Simulation summary

first transition structure for scission of the Si-O bond of Si(OH)F2-OSiH3, a molecular model of SiO2, by the F⁻ ion in water, no further explicit waters, etchant at 1 mol/L, associative path; at this point: Si-F forms and H transfer
functional: B3LYP-D4/C-PCM
interatomic distance r(Si-O) for the bond to the departing group: 1.611 Å
magnitude of the imaginary frequency ν‡: 158 cm-1
forming Si–F bond distance: 2.514 Å
bond angle between the attacking and departing groups: 79 °

third transition state in the aqueous cleavage of the Si-O bond of Si(OH)2(O⁻)-OSiH3 (a cluster model of SiO2 in an alkali) by HF with H3O⁺, 3 further explicit waters, etchant at 1 mol/L, its parts already together, associative path; at this point: Si-O breaks
functional: B3LYP-D4/C-PCM
interatomic distance r(Si-O) for the bond to the departing group: 2.184 Å
magnitude of the imaginary frequency ν‡: 111 cm-1

the fourth transition state in the aqueous cleavage of the Si-O bond of SiF3-OPO(OH)2 (a cluster model of phosphosilicate glass) by F⁻, 3 further explicit waters, etchant at 1 mol/L, associative path; at this point: Si-O breaks and 2 H transfers
functional: B3LYP-D4/C-PCM
interatomic distance r(Si-O) for the bond to the departing group: 2.310 Å
magnitude of the imaginary frequency ν‡: 522 cm-1

the first transition state in the aqueous cleavage of the Si-O bond of Si(OH)3-OAs(OH)2 (a cluster model of arsenic-doped oxide) by HF, 3 further explicit waters, etchant at 1 mol/L, associative path; at this point: Si-F forms
functional: B3LYP-D4/C-PCM
interatomic distance r(Si-O) for the bond to the departing group: 1.655 Å
magnitude of the imaginary frequency ν‡: 170 cm-1
forming Si–F bond distance: 2.174 Å
bond angle between the attacking and departing groups: 82 °

second intermediate in the aqueous cleavage of the Si-O bond of Si(OH)3-OAl(OH)2(H2O) (a cluster model of a silicate of Al) by HF, 3 further explicit waters, etchant at 1 mol/L, associative path; at this point: adduct
functional: B3LYP-D4/C-PCM
interatomic distance r(Si-O) for the bond to the departing group: 1.610 Å
Si-F bond length (entering group): 1.727 Å
angle between the newly formed bond and the leaving-group bond: 96 °

the first transition state in the aqueous cleavage of the Si-O bond of Si(OH)3-OSi(OH)3 (a cluster model of SiO2) by acid hydrolysis with H3O⁺, 3 further explicit waters, etchant at 1 mol/L, associative path; at this point: Si-O forms and H transfer
functional: B3LYP-D4/C-PCM
interatomic distance r(Si-O) for the bond to the departing group: 1.837 Å
magnitude of the imaginary frequency ν‡: 89 cm-1
forming Si–O bond distance: 1.961 Å
bond angle between the attacking and departing groups: 177 °

second intermediate in the aqueous cleavage of the Si-O bond of SiF2-O in the ring SiF2O(SiH2O)2 (a cluster model of strained SiO2) by H3PO4, 3 further explicit waters, etchant at 1 mol/L, associative path; at this point: adduct
functional: B3LYP-D4/C-PCM
interatomic distance r(Si-O) for the bond to the departing group: 2.007 Å

the second transition state in the aqueous cleavage of the Si-O bond of Si(CH2NH2)(OH)2-OSiH3 (a cluster model of a low-k film or a silane's monolayer) by water (helped by H3PO4), 3 further explicit waters, etchant at 1 mol/L, associative path; at this point: H transfer
functional: B3LYP-D4/C-PCM
interatomic distance r(Si-O) for the bond to the departing group: 1.785 Å
magnitude of the imaginary frequency ν‡: 614 cm-1

intermediate in the aqueous cleavage of the Si-O bond of Si(OH)3-OSiH3 (a cluster model of SiO2) by OH⁻ with N(CH3)4⁺, 3 further explicit waters, etchant at 1 mol/L, its parts already together, associative path; at this point: adduct
functional: B3LYP-D4/C-PCM
interatomic distance r(Si-O) for the bond to the departing group: 1.770 Å

second transition state in the aqueous cleavage of the Si-O bond of Si(OSiH3)(OH)2-OSiH3 (a cluster model of SiO2) by HF2⁻ with NH4⁺, 3 further explicit waters, etchant at 1 mol/L, its parts already together, associative path; at this point: H transfer
functional: B3LYP-D4/C-PCM
interatomic distance r(Si-O) for the bond to the departing group: 1.841 Å
magnitude of the imaginary frequency ν‡: 109 cm-1

the first intermediate in the aqueous cleavage of the Si-O bond of Si(OH)-O at a corner of the prism Si6O9, on the edge between its two triangles, whose other corners bear H (a cluster model of SiO2) by acid hydrolysis with H3O⁺, 3 further explicit waters, etchant at 1 mol/L, associative path; at this point: adduct
functional: B3LYP-D4/C-PCM
interatomic distance r(Si-O) for the bond to the departing group: 1.655 Å

the second intermediate in the aqueous cleavage of the Si-O bond of SiF3-OSiH3 (a cluster model of SiO2) by water (helped by ethylenediamine), 3 further explicit waters, etchant at 1 mol/L, associative path; at this point: adduct
functional: B3LYP-D4/C-PCM
interatomic distance r(Si-O) for the bond to the departing group: 1.782 Å